Calculated properties

Ti2Cr4Al3C3 (C2/c) by r2SCAN meta-GGA → worst-axis ρ0λ 77.9 ×10⁻¹⁶ Ω m²
Rb8Au2O3 (C2/m) by r2SCAN+rVV10 → electron effective mass at 8° from the a axis 0.35 m_0, me* along b 0.66 m_0, effective mass of electrons at an angle of 8° to the normal of the ab plane 0.67 m_0
NiGaCr4S8 (F-43m) by r2SCAN meta-GGA → VB1–VB2 splitting in the spin channel of the VBM 0.00 eV
orthorhombic BiSbSe3 (Pnma) by r2SCAN+rVV10 → incompressibility 30 GPa